{"compound": "ordered InGa0.5Al0.5O3", "space_group": "P-6m2", "system": "Cd substitutional on Al (Cd_Al), substituted fraction x = 1/4", "method": "MACE-MPA-0 (machine-learned potential)", "substitution energy [eV]": 5.6}